First-principles data

With HISS, we obtain for a Ge dangling bond (backed by two Ge and one O) with added OH near the interface of Al2O3 on Ge(001) (depth 0.8 Å in the Ge, upper (001) face against Al2O3, interface 1) (remark: one site in one model; shallow levels aren't counted; a lower structure may be missing; the passivant also bonds to other atoms) a stable charge across the gap of Ge of 0.00 e.